First-principles data

a substrate-free ZrO₂ film with a thickness of 10 cation layers, cut parallel to the (011) plane of the polar Pca21 crystal (bulk polarization along c, pristine surfaces) was studied in LDA on r2SCAN+rVV10 geometries (remark: not checked against measurements; it may have no barrier to the lower form; only metastable), where its vacuum level at the polarization's positive face minus that at its negative face equals -1.75 eV.

Within PBEsol on r2SCAN+rVV10 geometries, a substrate-free Hf₀.₅Zr₀.₅O₂ film with a thickness of 8 cation layers, cut parallel to the (011) plane of the polar Pca21 crystal (c is the polar axis, cation planes alternate between Hf and Zr, in-plane strain -3% (biaxial), nothing adsorbed) (remark: not checked against measurements; it may have no barrier to the lower form; only metastable) is found to have a vacuum level at the polarization's positive face minus that at its negative face of -1.20 eV.

a wurtzite ZnO (0001) slab model (space group P63mc, 6 cation layers, no substrate) (2×2 surface unit cell (36 Å²) with 2 each of OH⁻ and H⁺ adsorbed on the positive and negative sides, respectively) was studied in r2SCAN on r2SCAN+rVV10 geometries (remark: not checked against measurements; sensitive to the arrangement of H), where its vacuum level at the polarization's positive face minus that at its negative face equals -0.53 eV.